Simulation summary

Task: estimate the r²SCAN result for a (100)-oriented film of KAuBr₃ (~11 Å thick, indexed on the ordered crystal's axes, outermost Br replaced by Cl).
Answer: computed direct band gap 0.514 eV

Task: estimate the HSE06 result for a (110)-oriented film of Al₂Se₃ (approx. thickness 7 Å, S instead of the outermost Se).
Answer: computed direct band gap 3.440 eV

Task: estimate the GGA-PBEsol result for the (10-10) surface of Rb2NaRhCl6 [P-3m1] (18.0 Å film).
Answer: computed direct band gap 1.751 eV

Task: estimate the HSE12s result for a two-dimensional crystal of monoclinic SbSeCl [P2₁/m] (3 layers thick).
Answer: computed direct band gap 1.686 eV

Task: estimate the r²SCAN result for a monoclinic Al₂O₃(001) slab [C2/c] (11.6 Å thick).
Answer: computed direct band gap 4.512 eV
Experimentally, bulk Al2O3 (sapphire, R-3c) has a band gap of 9.0 eV.

Task: estimate the r²SCAN result for a two-dimensional crystal of triclinic ZnAs₂F₁₂ [P1̄] (1 monolayer).
Answer: computed direct band gap 5.328 eV

Q: What does HSE06 give for trigonal CaBi₂O₆ [P3̄1m]?
A: The computed direct band gap is 3.082 eV and the mh* (harmonic average over directions) is 3.862 mₑ.

Q: What does GGA-PBEsol give for an orthorhombic AgInHfS₃(010) slab [Cmcm] (7.5 Å thick)?
A: The computed direct band gap is 0.592 eV.

Task: estimate the HISS+SOC result for rhombohedral FrKI₂ [R3̄m].
Answer: computed direct band gap 4.552 eV

Task: estimate the r2SCAN+D3(BJ)-ATM result for the (100) surface of Cu2SiSe3 [Imm2] (11.7 Å film).
Answer: computed direct band gap 0.437 eV

Q: What does SG4 give for a monoclinic InAl₂N₃(010) slab [Cc] (4.9 Å thick)?
A: The computed direct band gap is 0.851 eV.

Task: estimate the HSE06 result for a monoclinic PbS(010) slab [P2₁/m] (8.0 Å thick).
Answer: computed direct band gap 1.888 eV
Experimentally, bulk PbS (rocksalt, Fm-3m) has a smallest direct gap of 0.41 eV (300 K, direct).

Task: estimate the HSE06 result for monoclinic CsVS₂ [C2/c].
Answer: computed direct band gap 1.783 eV and largest atomic spin magnetic moment 0.015 μB

Q: What does HSE06 give for a monoclinic KCl₂(010) slab [C2/m] (10.8 Å thick)?
A: The computed direct band gap is 3.441 eV.

Q: What does HISS give for a two-dimensional crystal of triclinic TiS₂I₂ [P1̄] (1 monolayer)?
A: The computed direct band gap is 2.261 eV.

Task: estimate the r²SCAN result for an orthorhombic InB₄Sb₅(100) slab [Imm2] (7.5 Å thick).
Answer: computed direct band gap 0.707 eV